Computed values

1. V_O defect in amorphous In-Sc oxide, In/Sc = 5/1, averaged over sites: HISS (remark: a learned potential made the glass; not checked against measurements; leaves out sites that trap nothing; at some sites another trap is over 1 eV lower) transition level below conduction band (+2/0) -0.18 eV, transition level below conduction band (+2/0, after any downhill hop at each charge) -0.33 eV, transition level below conduction band (+2/0, with both charges kept at one site) 0.12 eV
2. one Cl atom replacing one O atom in amorphous Ga-Zn oxide (Ga:Zn atomic ratio 1:1), on a host O site, original nearest neighbours Ga (1.86 Å), Ga (1.87 Å) and Zn (1.93 Å): HSE06 (relaxed in HSE06) (remark: a learned potential made the glass; not checked against measurements; one site in one model; the ion has left its site, so it's more like an interstitial near a neutral vacancy) transition level below conduction band (+1/-1) -0.28 eV